non-centrosymmetric orthorhombic HfO2 (Pca2_1) with a cation-site Al fraction of 12.5%, a compensating O-site vacancy fraction of 3.12% and the dopants filling neighbouring cation sheets one at a time perpendicular to the a direction, stress-free, Hf28Al4O62 cell
functional: LDA
remark: not checked against measurements; uncertain, as one strain is very soft
arithmetic mean of the Voigt and Reuss bulk moduli: 171 GPa
Hill shear modulus, GH: 85 GPa

amorphous Al2O3 with 7.2 F per nm², reaction Al(CH3)2* + F* → Al vacancy + AlF(CH3)2(g) at a top Al atom (originally bonded to 2 O and 2 F), 1.11 nm² cell
functional: rev-vdW-DF2//r2SCAN+rVV10
remark: not checked against measurements; a state may be metastable; one patch of a glass that a learned potential made; the surface is metastable, as it has a lower form
desorption energy (E_des) of the etch product: 2.32 eV

Sc-doped antipolar o-HfO2 (Pbca), Sc on 6.25% of cation sites, 1.56% compensating and 1.56% uncompensated V_O as fractions of O sites, stress-free, one quasi-random Hf30Sc2O62 cell
functional: PBEsol
remark: not checked against measurements
calculated E_gap (counting any defect levels): 1.27 eV

gaseous TeBr(NH2), name: amidobromotellurium
functional: binary-encounter-Bethe (BEB) theory on Hartree-Fock orbitals with an ωB97M-V threshold
remark: not checked against measurements
Maxwellian-averaged ionization rate coefficient at an electron temperature of 2 eV: 6.5e-16 m³/s
Maxwellian-averaged ionization rate coefficient at an electron temperature of 3 eV: 4.2e-15 m³/s
Maxwellian-averaged ionization rate coefficient at an electron temperature of 5 eV: 2.3e-14 m³/s
Maxwellian-averaged ionization rate coefficient at an electron temperature of 10 eV: 9.8e-14 m³/s

gas-phase reaction Ga(acac) + H2O → Ga(OH) + Hacac, acac: acetylacetonato
functional: ωB97M(2)//PBE0-D3(BJ)
remark: not checked against measurements
enthalpy change of the reaction at 298 K: 52.9 kJ mol⁻¹

a free-standing (001) film of 4 cation layers cut from tetragonal (P42/nmc) Hf0.5Zr0.5O2, indexed on a 3.6 × 3.6 × 5.2 Å cell, Hf and Zr in alternate planes, bare
functional: r2SCAN+rVV10
remark: not checked against measurements; it may have no barrier to the lower form; only metastable; the k-mesh can miss a band edge
depth of the bulk conduction band minimum below the mean vacuum level of the two faces: 3.28 eV

La-doped wurtzite AlN with La on 33.3% of cation sites, stress-free, one quasi-random Al32La16N48 cell
functional: PBEsol
remark: not checked against measurements
lattice parameter a: 3.377 Å
lattice parameter c: 5.388 Å

gas-phase dissociation GaMe3(NMe3)⁺ → GaMe2(NMe3) + CH3⁺
functional: ωB97M-V//ωB97X-D3(BJ)
remark: not checked against measurements
ΔE_diss(0 K): 5.45 eV

4H-silicon carbide in P63mc, no. 186, defect pair of a C interstitial and a C interstitial, 4H polytype, charge +2, Cs symmetry, local vibrational mode: the 2nd highest of 4
functional: r2SCAN
Δω_harm (¹²C→¹³C at both defect C atoms): -25.3 cm⁻¹

the gas-phase reaction HfCp2Cl2 + HOSiH2OSiH2OH → Hf(OSiH2OSiH2OH)CpCl2 + CpH, second reactant: a molecular model of a pair of neighbouring silanols; surface modeled: silica
functional: transition-state theory with Eckart tunneling on ωB97M-V//ωB97X-D3(BJ)
remark: not checked against measurements; a proton relay through the neighboring OH wasn't searched, and can be far lower
common logarithm of the limiting high-pressure reaction probability per collision at 100 °C: -13.0
common logarithm of the limiting high-pressure reaction probability per collision at 200 °C: -11.9
common logarithm of the limiting high-pressure reaction probability per collision at 300 °C: -11.2
common logarithm of the limiting high-pressure reaction probability per collision at 400 °C: -10.6

Si0.5Ge0.5(100)-(2×1) surface with one H on each dimer atom, after I has replaced 6.5 H per nm², removal of one surface atom as SiI(g), 1.23 nm² cell
functional: HSE06//r2SCAN+rVV10
remark: not checked against measurements; an upper bound; one random arrangement of the alloy
E_removal (easiest site found, any ligands from the surface): 4.85 eV

La-doped wurtzite Al0.83Sc0.17N with La on 8.33% of cation sites, stress-free, one quasi-random Al36Sc8La4N48 cell
functional: LDA
remark: not checked against measurements
lattice parameter a: 3.236 Å
lattice parameter c: 5.034 Å